aqueous Si-Si bond oxidation by H2O2 with added NH3 in the SiH2(OH)-SiH3 cluster used to model silicon, 3 further explicit waters, etchant at 1 mol/L, its parts already together, multistep oxidation by B3LYP-D4/C-PCM (remark: this method missed its lab check) => Gibbs free energy at 25 °C of the upper point relative to the lower point (points taken from the ωB97M-V barrier) 53.7 kJ mol⁻¹
gas-phase proton-transfer reaction WO2ClF + HF → WO2F2 + HCl by r²SCAN-D4//ωB97X-D3(BJ) (remark: the same calculation in ωB97M-V missed its lab check on activation energies) => activation enthalpy at 298 K relative to the separated reactants on the singlet surface 12.1 kJ mol⁻¹
monoclinic hafnium(IV) oxide, complex of a substitutional Ca impurity at the Hf site and a H interstitial defect, charge -1, atom: O with 1 H at 0.99 Å, 2 Hf at 2.09 to 2.22 Å and 1 Ca at 2.30 Å, 1.0 Å from the defect by r2SCAN meta-GGA => O Bader charge q (ground state) -1.36 e, change in O Bader charge relative to the perfect crystal -0.07 e
β-Si3N4(0001) with 6.0 NH2 and 6.0 NH per nm², reaction N-H* + N-SiH2Cl* → (N)2SiH2* + HCl (later ligand exchange; following N-H* + SiH2Cl2 → N-SiH2Cl* + HCl; the grafted Si is bonded to one NH of the surface), 1.50 nm² cell by rev-vdW-DF2//r²SCAN+rVV10 (remark: r2SCAN+rVV10 missed its lab check on barriers; may be largely strain; other bonds change too; the path ends above the lowest product, and the step's own rise may be far lower) => ΔE‡_overall, largest rise from any state to a subsequent one, desorption step included 1.82 eV
c-boron nitride, complex of a B monovacancy and a H interstitial defect, charge -1, C1 but nearly C3v symmetry, local vibrational mode: the highest of 2, mainly a stretch of N-H by r2SCAN meta-GGA (remark: the neighbours' giving way would lower it by roughly 2%) => single-mode anharmonic fundamental ν01 2795 cm^-1, ν_anh(0→2) 5314 cm^-1, anharmonic fundamental frequency with H replaced by D 2097 cm^-1, anharmonic H/D frequency ratio 1.333, relative anharmonic correction to the harmonic frequency -8.1 %
rutile SnO2 in P42/mnm, Zn on Sn's site next to a vacancy of O, charge +1, spin 1/2, about Cs symmetry, nucleus: Sn with 6 O at 2.04 to 2.08 Å, 4.77 Å from the atom with the most spin, mean of 2 alike by PBEsol on HSE06 geometries => integrated spin magnetization in the atom's Voronoi volume 0.000 electrons
interstitial H near the interface of Al2O3 on As-terminated GaAs(001), 1.0 Å into the GaAs from interface 2, the lower As-terminated (001) face of GaAs against Al2O3, bonded to 1 As at charge +1, bonded to 1 As at charge -1 by TASK (remark: one site in one model; shallow levels aren't counted) => equilibrium trap charge state with the Fermi level at Ev of GaAs 1 e, q (EF at GaAs CBM) -1 e
the reaction cyclo[C(CH3)CH(O)CHCCH]* + O* → cyclo[C(CH3)CCCHCH(O)]* + OH* on Ir(100) by harmonic transition-state theory on rev-vdW-DF2 (remark: this method missed its lab check on barriers) => log₁₀(k1/s⁻¹), forward step, per site with θ = 1 for each adsorbed reactant, T = 200 °C 0.0, log₁₀(k1/s⁻¹), forward step, per site with θ = 1 for each adsorbed reactant, T = 300 °C 2.3, log₁₀(k1/s⁻¹), forward step, per site with θ = 1 for each adsorbed reactant, T = 400 °C 3.9, log10 of the reverse rate coefficient in s⁻¹ per surface site at 300 °C, for unit coverages of the reacting species 1.4
cubic cadmium monosulfide in F-43m, decohesion between adjacent (110) planes, cut between atomic planes 2.08 Å apart, with Cd and S outermost on both sides by r2SCAN meta-GGA => rigid decohesion energy at an opening of 1.05 Å 0.836 J/m2, rigid decohesion energy at an opening of 1.4 Å 1.057 J/m2, rigid decohesion energy at an opening of 1.9 Å 1.250 J/m2, rigid decohesion energy at an opening of 2.6 Å 1.373 J/m2, rigid decohesion energy at an opening of 3.6 Å 1.429 J/m2, rigid separation energy in the large-separation limit 1.451 J/m2
adsorbate cyclo[CH(SiH3)CHCHCHCH] on a Ti5Si3(0001) slab with Si and Ti both in the terminating layer by detailed balance with unit sticking on r²SCAN+rVV10//rev-vdW-DF2 (remark: the same calculation in rev-vdW-DF2 missed its lab check on binding energies; run without spin, with rev-vdW-DF2's change with spin added; the program warned about an electronic state; some starts fell apart, so it may be short-lived) => common logarithm of the desorption rate coefficient k_des in s⁻¹ at 200 °C -11.8, common logarithm of the desorption rate coefficient k_des in s⁻¹ at 300 °C -6.6, common logarithm of the desorption rate coefficient k_des in s⁻¹ at 400 °C -3.0
oxidative addition reaction Rh(Me-amd)(CO)2(g) + CH4(g) → RhH(Me-amd)(CH3)(CO)2(g), Me-amd: N,N'-dimethylacetamidinate by ωB97M-V//ωB97X-D3(BJ) => Eckart tunnelling factor κ at 100 °C for the highest TS 2, Eckart tunnelling factor κ at 200 °C for the highest TS 1.5, Eckart tunnelling factor κ at 300 °C for the highest TS 1.3, Eckart tunnelling factor κ at 400 °C for the highest TS 1.2
gas-phase protolysis SiCl(CH3)3 + CH3C(O)OH → SiCl(CH3)2(OC(CH3)(O)) + CH4 by CCSD(T)//ωB97X-D3(BJ) (remark: the same calculation in ωB97M-V missed its lab check on activation energies) => activation enthalpy at 298 K relative to the separated reactants on the singlet surface 151.6 kJ mol⁻¹
aqueous half-reaction [WOF(OH)3]⁻ + H2O + e⁻ ⇌ [WF(OH)5]²⁻ by r²SCAN-D4/SMD//B3LYP-D4 with no outer waters and a literature proton hydration energy (remark: the same calculation in ωB97M-V/SMD missed its lab check; the method's mean absolute error on like measurements is 0.26 V) => standard potential E° vs. SHE -2.19 V
amorphous gallium zinc oxide with an atomic Ga:Zn ratio of 1:5, O atom (bonded to 1 Ga and 3 Zn; to 1 Ga and 2 Zn without the defect; 3.49 Å from the defect) at interstitial H (charge -1; as a hydroxyl; nearest metals Zn at 2.4 Å, Zn at 2.5 Å, Zn at 2.5 Å, Zn at 2.6 Å and Ga at 2.8 Å) by LAK on r²SCAN geometries (remark: such values missed their lab check; a learned potential made the glass; metals trap two of the electrons, and in HSE06 such forms are almost never as stable as charge +1; includes a lasting rearrangement of the glass) => C_Q(¹⁷O) -1.75 MHz
Ru(0001) surface with a (2×2) overlayer of O in hcp hollows at 0.25 ML coverage, band of the C-C stretch of CH bonded to two C and Ru (mixed with the bend of CH bonded to two C and Ru; the highest in wavenumber of 4 such; 2 modes per cell) at the reacting site after the step RuCp2 → Ru(C5H5)* + C5H5*, 1.0 nm² cell by rev-vdW-DF2 (remark: such values missed their lab check in r2SCAN+rVV10; another conformer than in r2SCAN+rVV10; the product may have lower forms) => intensity-weighted mean harmonic frequency 1339 cm^-1
glassy La2Si2O7, reaction La-O + NH3 → La-NH2 + H-O of one molecule with one La-O bond, at one 2.16 Å bond picked for a low transition state and for a low product, with the attacked La bonded to 6 O, and the leaving O to 3 La at angles of 127° and 138° to the bond by rev-vdW-DF2 on r²SCAN+rVV10 geometries (remark: barely checked against measurements; a learned potential made the glass; probably about 0.2 eV too low, to judge by coupled cluster on molecules; the search is unsure in glasses with a metal; the attacked bond doesn't fully break) => TS energy (relative to the isolated molecule and bare glass) 0.04 eV, barrier to reaction from the molecule's energetically most favourable state beside the bond 1.04 eV
the gas-phase abstraction Rh(cod)Cp + F → Rh(cyclo[CH2CH2CHCHCH2CHCHCH])Cp + HF, cod: 1,5-cyclooctadiene by ωB97M-V//ωB97X-D3(BJ) => Eckart tunnelling factor κ at 100 °C for the highest TS 1, Eckart tunnelling factor κ at 200 °C for the highest TS 1, Eckart tunnelling factor κ at 300 °C for the highest TS 1, Eckart tunnelling factor κ at 400 °C for the highest TS 1
Si,Ti co-doped antipolar orthorhombic Pbca ZrO2 with 3.12% Si and 3.12% Ti on the cation sites, stress-free, one quasi-random Zr30SiTiO64 cell by r²SCAN+rVV10 => average QTAIM atomic charge of Si 3.27 e, average QTAIM atomic charge of Zr 2.69 e, average QTAIM atomic charge of Ti 2.35 e, average QTAIM atomic charge of O -1.35 e
1L Ga2SSe2 (α-In2Se3 prototype, bottom→top S-Ga-Se-Ga-Se), the polar form is the one with its fourfold metal below, in a form with sixfold metals and the middle anion centred (AbCaB), on the polar form's lattice by DFT (PBEsol) (remark: not checked against measurements) => energy relative to the polar form 293.32 meV per 5-atom cell
hydroxylated α-cristobalite SiO2(101) (single silanols, 4.9 OH/nm²), reaction O-SiH(NMe2)(OH)* + H2O → O-SiH(OH)2* + HNMe2 (co-reactant's ligand exchange; following O-H* + SiH(NMe2)3 → O-SiH(NMe2)2* + HNMe2 and then O-SiH(NMe2)2* + H2O → O-SiH(NMe2)(OH)* + HNMe2; the grafted Si is bonded to one O of the surface), 1.63 nm² cell by r²SCAN+rVV10 (remark: charges from the smooth valence density) => Bader atomic charge on the reacting Si centre at the saddle point 3.04 e, Bader atomic charge on the reacting N centre at the saddle point -1.40 e
gaseous NEtMe, name: ethylmethylaminyl radical by G0W0@ωB97X-D3(BJ)//ωB97X-D3(BJ) (remark: not checked against measurements) => EB of occupied level 13 (numbered from the HOMO, degenerate levels grouped) 19.7 eV, EB of occupied level 14 (numbered from the HOMO, degenerate levels grouped) 21.7 eV, EB of occupied level 15 (numbered from the HOMO, degenerate levels grouped) 24.2 eV, EB of occupied level 16 (numbered from the HOMO, degenerate levels grouped) 27.5 eV, EB of occupied level 17 (numbered from the HOMO, degenerate levels grouped) 28.4 eV
t-HfO2 (space group P42/nmc) co-doped with 3.12% Al and 3.12% Y on cation sites plus 1.56% compensating V_O per O site, stress-free, one quasi-random Hf30AlYO63 cell by r²SCAN+rVV10 (remark: the tetragonal cell is distorted, and is tetragonal only on average) => cell volume per cation 33.27 Å3
near-interface V_O–H complex for HfO2/SiO2 on Si(001), 0.1 Å into the amorphous SiO2 from interface 1, the upper (001) face of Si against SiO2 by r2SCAN meta-GGA (remark: one site in one model; the same calculation in HSE06 missed its lab check) => ε(+1/-1) − E_VBM, Si 0.58 eV
an O vacancy in amorphous In-Sn-Zn oxide (In:Sn:Zn = 3:1:2), Fermi level at the conduction band minimum, against ½O2 by HSE06 hybrid DFT (remark: a learned potential made the glass; not checked against measurements; some of its traps are shallow in r2SCAN, and may ionise in a larger cell; at some sites another trap is over 1 eV lower) => site-to-site variation (standard deviation) of ΔHf for the defect with charge 0 0.38 eV